Computed values

bare W(110), HfCl4 adsorbed on a full inhibitor layer of (3-aminopropyl)triethoxysilane (bound by APTES → SiC7H18NO2* + C2H5O*; 1.3 per nm²), 1.48 nm² cell by transition-state theory on rev-vdW-DF2//r²SCAN+rVV10 (remark: not checked against measurements; the adsorbed precursor has a lower state, perhaps behind a barrier; the reference layer relaxed to a lower form; with estimated vibrations) → 150 °C rate constant for desorption as the intact molecule, as log10(k/s⁻¹) 12.4
surface-chlorinated (-111)-oriented monoclinic HfO<sub>2</sub> carrying 2.3 terminally bound and 6.9 bridge-bonded Cl per nm², MoF6 adsorbed, 1.31 nm² cell by r²SCAN+rVV10 (remark: includes the strain of a crowded layer) → minimum F(molecule)–Cl(surface) distance 3.04 Å, sum of the Bader net atomic charges over the adsorbed molecule -0.03 e
clean TiN(100), reaction [C5H9O2]* + Mo(CO)6 → [C5H9O2]Mo(CO)5* + CO at a full inhibitor layer of pivalic acid (bound by tBuCOOH → C5H9O2* + ½ H2; 3.9 per nm²), less one molecule per cell,, 1.78 nm² cell, gas at 10 Pa by transition-state theory on optB88-vdW//r²SCAN+rVV10 (remark: not checked against measurements; from a constrained structure, not a true saddle; its electronic state is in doubt; with estimated vibrations) → log10 of the first-order rate constant for reaction of the adsorbed species, in s⁻¹, at 250 °C -34.9
Ru (0001), bare, reaction Ru(tmm)(CO)3 → Ru(tmm)(CO)2* + CO* (Ru(tmm)(CO)3 = tricarbonyl(trimethylenemethane)ruthenium) at a full inhibitor layer of dichlorodimethylsilane (bound by SiMe2Cl2 → SiC2H5Cl2* + ½ H2; 2.5 per nm²), less one molecule per cell,, 1.57 nm² cell by optB88-vdW//r²SCAN+rVV10 (remark: not checked against measurements; the inhibitors move aside, over an unknown barrier) → energy of the transition state with respect to the separated reactants -3.48 eV, change in transition-state energy due to the inhibitor (inhibited − uninhibited, most favorable site on each) -0.33 eV, energy change of reaction from isolated reactants to adsorbed products -3.55 eV
a-SiO<sub>2</sub> slab with 4.1 surface OH per nm², dicarbonyl(cyclopentadienyl)(ethyl)ruthenium adsorbed on a full inhibitor layer of bis(dimethylamino)dimethylsilane (bound by SiMe2(NMe2)2 + H* → SiC4H12N* + C2H7N; 2.1 per nm²), 1.45 nm² cell by transition-state theory on HSE06-D3(BJ)//r²SCAN+rVV10 (remark: not checked against measurements; one patch of a glass that a learned potential made; the slab has a lower form; with estimated vibrations) → Arrhenius desorption activation energy of the intact molecule at 250 °C 0.69 eV, 150 °C rate constant for desorption as the intact molecule, as log10(k/s⁻¹) 9.7, 250 °C rate constant for desorption as the intact molecule, as log10(k/s⁻¹) 11.3, 350 °C rate constant for desorption as the intact molecule, as log10(k/s⁻¹) 12.4
bare Cu(111), reaction Mn(iPr-amd)2 → C16H33MnN4* + H* (by C-H scission; Mn(iPr-amd)2 = bis(N,N'-diisopropylacetamidinato)manganese), 1.48 nm² cell by rev-vdW-DF2//r²SCAN+rVV10 (remark: r2SCAN+rVV10 missed its lab check on barriers; crowded by its periodic images) → energy of the transition state with respect to the separated reactants -0.75 eV